Relaxed structures from a DFT study of S on Se's site in free-standing monolayer InSe

They can include metastable forms and reference structures, such as a clean host or a free molecule. Learned potentials proposed many of the starting structures, and made any amorphous part.

A slab (In72SSe71, charge +1, net moment 1 μB), relaxed in HSE06:
144
Lattice="24.2335 0 0 -12.1167 20.9868 0 0 0 21" pbc="T T F"
Se 0.017 2.317 7.81
Se 4.046 2.329 7.849
Se 20.191 2.309 7.84
Se 2.041 5.826 7.836
Se -10.09 19.814 7.844
Se 10.1 19.811 7.846
Se 8.078 2.331 7.863
Se 12.114 2.331 7.87
Se 16.139 2.319 7.853
Se 6.065 5.828 7.863
Se 10.093 5.828 7.868
Se 14.115 5.823 7.858
Se 0.02 9.342 7.851
Se 4.049 9.327 7.864
Se 8.079 9.328 7.868
Se 12.109 9.327 7.87
Se 16.136 9.339 7.864
Se -6.063 12.847 7.857
Se -2.015 12.848 7.852
Se 2.025 12.834 7.863
Se 6.061 12.826 7.867
Se 10.097 12.826 7.867
Se 14.132 12.833 7.868
Se -8.079 16.329 7.862
Se -4.038 16.327 7.865
Se 0.001 16.329 7.864
Se 4.039 16.322 7.863
Se 8.079 16.321 7.863
Se 12.117 16.322 7.86
Se -6.054 19.82 7.855
Se -2.02 19.822 7.862
Se 2.014 19.818 7.863
Se 6.052 19.812 7.856
Se -1.991 5.817 7.951
Se 18.147 5.813 7.969
Se -4.039 9.36 7.973
In 8.077 -0.001 9.117
In 18.165 3.414 9.118
In 22.234 3.414 9.09
In 2.025 3.488 9.09
In 6.06 3.495 9.116
In 10.091 3.496 9.123
In 14.127 3.491 9.123
In -4.035 6.992 9.065
In 0.078 7.023 9.108
In 4.055 6.995 9.115
In 8.077 6.998 9.123
In 12.098 6.998 9.125
In 16.079 7.023 9.126
In -1.953 10.548 9.119
In 2.049 10.51 9.117
In 6.066 10.498 9.123
In 10.089 10.499 9.126
In 14.107 10.511 9.125
In 18.112 10.547 9.125
In -8.09 14.009 9.122
In -4.038 14.005 9.12
In 0.013 14.007 9.119
In 4.048 13.996 9.121
In 8.079 13.992 9.123
In 12.109 13.998 9.123
In -10.101 17.492 9.115
In -6.06 17.495 9.117
In -2.018 17.495 9.12
In 2.023 17.488 9.12
In 6.06 17.48 9.117
In 10.099 17.483 9.115
In -12.108 20.975 9.089
In -8.074 20.982 9.105
In -0.004 20.983 9.121
In 4.032 20.969 9.116
In 8.079 20.954 9.104
In 0.01 0.019 11.89
In 8.075 0 11.916
In 18.179 3.413 11.914
In 22.261 3.399 11.885
In 1.998 3.472 11.889
In 6.047 3.493 11.916
In 10.088 3.496 11.923
In 14.13 3.49 11.924
In 0.078 7.021 11.903
In 4.047 6.984 11.917
In 8.074 6.997 11.923
In 12.098 6.997 11.926
In 16.082 7.021 11.921
In -1.953 10.545 11.914
In 2.048 10.508 11.918
In 6.064 10.495 11.924
In 10.089 10.5 11.926
In 14.108 10.511 11.926
In 18.114 10.544 11.921
In -8.092 14.013 11.924
In -4.038 14.005 11.92
In 0.013 14.006 11.92
In 4.048 13.996 11.921
In 8.08 13.996 11.924
In 12.109 14.001 11.923
In -10.106 17.503 11.916
In -6.062 17.497 11.916
In -2.019 17.495 11.919
In 2.024 17.488 11.92
In 6.062 17.482 11.917
In 10.104 17.495 11.916
In -8.077 20.984 11.905
In -0.003 20.983 11.92
In 4.035 20.969 11.917
In 8.082 20.956 11.905
In -4.027 6.98 11.966
S 0.015 2.317 12.985
Se -1.976 5.789 13.056
Se 18.155 5.809 13.069
Se -4.033 9.348 13.062
Se 4.012 2.329 13.158
Se 8.066 2.33 13.172
Se 12.114 2.33 13.174
Se 16.152 2.318 13.183
Se 20.227 2.31 13.166
Se 2.024 5.796 13.171
Se 6.056 5.823 13.175
Se 10.09 5.827 13.18
Se 14.118 5.822 13.19
Se 0.02 9.331 13.175
Se 4.041 9.316 13.173
Se 8.076 9.326 13.18
Se 12.109 9.327 13.181
Se 16.139 9.337 13.184
Se -6.062 12.848 13.186
Se -2.015 12.845 13.185
Se 2.024 12.83 13.176
Se 6.061 12.826 13.177
Se 10.097 12.829 13.181
Se 14.132 12.836 13.18
Se -8.085 16.34 13.174
Se -4.041 16.329 13.172
Se 0.001 16.329 13.175
Se 4.042 16.325 13.176
Se 8.085 16.332 13.173
Se 12.118 16.332 13.176
Se -10.107 19.843 13.162
Se -6.064 19.825 13.171
Se -2.023 19.823 13.175
Se 2.018 19.819 13.175
Se 6.062 19.818 13.17
Se 10.118 19.84 13.16

A slab (In72SSe71, charge +1, net moment 1 μB), relaxed in rev-vdW-DF2:
144
Lattice="24.2958 0 0 -12.1479 21.0408 0 0 0 21" pbc="T T F"
Se 0.013 2.324 7.777
Se 4.057 2.329 7.809
Se 8.103 2.335 7.845
Se 12.155 2.332 7.829
Se 16.196 2.325 7.821
Se 20.248 2.32 7.818
Se -2.012 5.836 7.843
Se 2.039 5.837 7.805
Se 6.079 5.838 7.823
Se 10.13 5.839 7.827
Se 14.17 5.834 7.824
Se 4.054 9.34 7.82
Se 8.105 9.34 7.836
Se 12.155 9.341 7.824
Se 16.194 9.348 7.839
Se 0.013 9.35 7.825
Se 6.076 12.847 7.85
Se 10.134 12.848 7.848
Se -6.071 12.859 7.825
Se -2.018 12.86 7.819
Se 2.027 12.851 7.818
Se 14.181 12.851 7.822
Se -8.096 16.356 7.822
Se -4.044 16.356 7.823
Se 0.007 16.356 7.821
Se 4.052 16.359 7.83
Se 8.106 16.363 7.845
Se 12.157 16.359 7.829
Se -10.117 19.86 7.807
Se -6.07 19.86 7.834
Se -2.015 19.862 7.843
Se 2.032 19.864 7.821
Se 6.075 19.865 7.811
Se 10.128 19.863 7.804
Se 18.219 5.832 7.858
Se -4.044 9.352 7.861
In -2.003 3.472 9.083
In 2.025 3.494 9.085
In 6.066 3.504 9.112
In 10.135 3.506 9.117
In 14.179 3.498 9.118
In 18.223 3.474 9.111
In -4.04 7.002 9.109
In 0.03 7.01 9.101
In 4.054 7.003 9.113
In 8.103 6.998 9.117
In 12.15 7.007 9.12
In 16.18 7.008 9.117
In -2.001 10.531 9.111
In 2.04 10.519 9.113
In 6.075 10.499 9.117
In 10.133 10.501 9.119
In 14.165 10.521 9.121
In 18.213 10.531 9.117
In -8.098 14.025 9.118
In -4.043 14.022 9.115
In 0.008 14.022 9.114
In 4.041 14.023 9.114
In 8.106 14.021 9.116
In 12.166 14.025 9.117
In -10.113 17.533 9.113
In -6.071 17.517 9.112
In -2.018 17.515 9.113
In 2.025 17.529 9.113
In 6.072 17.537 9.111
In 10.14 17.54 9.112
In -12.141 21.036 9.085
In -8.103 21.036 9.102
In -4.046 21.031 9.111
In 0.016 21.035 9.114
In 4.056 21.029 9.112
In 8.105 21.018 9.102
In 0.008 0.026 11.892
In -1.977 3.456 11.892
In 1.999 3.479 11.892
In 6.052 3.502 11.921
In 10.131 3.505 11.926
In 14.183 3.498 11.925
In 18.238 3.473 11.921
In -4.032 6.991 11.923
In 0.03 7.007 11.91
In 4.046 6.992 11.92
In 8.1 6.996 11.925
In 12.15 7.007 11.927
In 16.183 7.007 11.926
In -6.081 10.528 11.926
In -2 10.529 11.92
In 2.039 10.517 11.919
In 6.072 10.496 11.926
In 10.133 10.501 11.928
In 14.166 10.521 11.927
In -8.099 14.028 11.925
In -4.043 14.022 11.922
In 0.008 14.021 11.921
In 4.042 14.022 11.923
In 8.108 14.025 11.927
In 12.167 14.028 11.926
In -10.119 17.546 11.921
In -6.072 17.519 11.92
In -2.018 17.515 11.922
In 2.026 17.529 11.921
In 6.073 17.539 11.919
In 10.146 17.553 11.921
In -8.105 21.037 11.911
In -4.048 21.032 11.921
In 0.016 21.035 11.923
In 4.058 21.029 11.919
In 8.107 21.02 11.909
S 0.012 2.324 13.019
Se 4.022 2.33 13.2
Se 8.091 2.334 13.19
Se 12.155 2.331 13.21
Se 16.209 2.324 13.212
Se 20.284 2.321 13.19
Se -1.995 5.805 13.165
Se 2.022 5.806 13.204
Se 6.072 5.834 13.214
Se 10.127 5.838 13.217
Se 14.173 5.833 13.22
Se 18.227 5.828 13.178
Se -4.037 9.342 13.173
Se 0.013 9.34 13.201
Se 4.047 9.329 13.213
Se 8.103 9.338 13.208
Se 12.155 9.341 13.223
Se 16.197 9.346 13.206
Se 2.027 12.848 13.216
Se 6.076 12.848 13.189
Se -6.07 12.86 13.214
Se -2.018 12.857 13.215
Se 10.135 12.851 13.196
Se 14.18 12.854 13.222
Se -8.101 16.367 13.212
Se -4.046 16.358 13.212
Se 0.007 16.356 13.213
Se 4.054 16.361 13.204
Se 8.111 16.374 13.188
Se 12.157 16.367 13.207
Se -10.135 19.891 13.203
Se -6.079 19.865 13.192
Se -2.018 19.863 13.192
Se 2.035 19.865 13.212
Se 6.085 19.87 13.214
Se 10.147 19.894 13.205
